ZrTi2Ni9 [R-3m] by hybrid DFT (HSE06) → density of states within about 0.4 eV of the Fermi level 0.186 states/eV per atom
Au7Zn [Fm-3m, cubic], point defect In_Zn, substituted fraction x = 1/4 by DFT (r2SCAN) → substitution energy -0.09 eV
HfV4W4 [Imm2, orthorhombic] by DFT (PBEsol) → volume 15.0 Å³/atom
Ti2C (dititanium carbide) [I41/amd, tetragonal], point defect Ga_Ti, substituted fraction x = 1/16 by DFT (r2SCAN) → density of states within about 0.4 eV of the Fermi level 0.545 states/eV per atom
ZrCo2Al [Pm-3m] by HSE12s → magnetic moment 0.63 μB/atom [experiment: ZrCo2Al (Fm-3m): saturation moment per atom = 0.152 μB (at 4.2 or 5 K)]
TaMo3Se7Cl [Amm2, orthorhombic], dopants close together by PET-MAD-S 1.6 (machine-learned potential) (remark: doubtful: it includes the strain energy of another functional's geometry) → interaction energy of the pair (negative for attraction) 0.187 eV
Fr2PtTe2 [Immm, orthorhombic], neutral point defect V_Pt, 35-site supercell by DSH (remark: doubtful) → theoretical widest gap near the Fermi level 1.333 eV
CuFeI4 [C2, monoclinic], neutral point defect V_Cu, 36-site supercell by DFT (PBEsol) (remark: doubtful) → net spin moment of the cell 0.000 μB, largest spin moment on one atom 3.401 μB
V6MnCo [P4/mmm] by hybrid DFT (HSE06) → density of states within about 0.4 eV of the Fermi level 0.609 states/eV per atom
BaMg6Ga4 [P-6m2, hexagonal], neutral point defect V_Mg (11-fold site), 33-atom cell, μi = μi(pure element) by DFT (PBEsol) → formation energy 1.27 eV
CaCuSb [P63/mmc, hexagonal], neutral point defect V_Sb, 24-site supercell by TPSS → density of states within about 0.4 eV of the Fermi level 0.231 states/eV per atom
ringwoodite (magnesium orthosilicate), point defect Zr_Mg, substituted fraction x = 1/8 by hybrid DFT (HSE06) → lattice constant a 8.204 Å, mean distance from the doped site to its 6 nearest neighbours 2.191 Å, change in volume per atom 5.463 %
K2PdF4 [C2/m], (110) surface, 10.0 Å film by DFT (r2SCAN) → surface energy 0.34 J/m2
Sc2Fe3Si [P63/mmc], (10-10) surface, 12.7 Å film by SevenNet-0 (machine-learned potential) → surface energy 1.68 J/m2
ScZrRuGa [P4mm], (110) surface, 9.2 Å film by hybrid DFT (HSE06) → theoretical band gap 0.00 eV
Hf2STe3 [C2/m] by r²SCAN+D3(BJ) → mean spacing of the layers 6.977 Å